{"compound": "calcium silicon nitride", "space_group": "I-42d", "method": "DFT (r2SCAN)", "formation energy [eV per atom]": -1.43}
{"compound": "V7Pt", "space_group": "Im-3m", "method": "DFT (r2SCAN)", "phonon-limited resistivity at 300 K [μΩ cm]": 23.0}